DFT results

| formula | case | functional | remark | ¹⁷O C_Q [MHz] | asymmetry ηQ of the quadrupole coupling tensor |
|---|---|---|---|---|---|
| amorphous InGaZnO4 of low density (5.24 g/cm³) | O atom (bonded to 1 In and 2 Zn; 3.01 Å from the defect) at an O vacancy (charge +2; the missing O was bonded to 2 Ga and 1 Zn; nearest metals Ga at 1.8 Å, Ga at 2.0 Å, Zn at 2.3 Å, Zn at 3.0 Å and Zn at 3.7 Å) | DFT (r2SCAN) | such values missed their lab check; a learned potential made the glass; includes a lasting rearrangement of the glass | 3.78 | 0.18 |